[r²SCAN+rVV10] pristine W(110), Cl atom (bonded to 3 W of the surface; one of 2 alike) of reacted SOCl2 (split into S (on W), O (on W) and 2 × Cl (on W)), at a coverage of 0.88/nm² (remark: other products may be lower): shortest adsorbate–surface Cl–W distance = 2.49 Å, d_max(Cl–W) to the surface = 2.57 Å, height z (z = 0 at the top heavy atom of the adsorbate-free surface) = 1.9 Å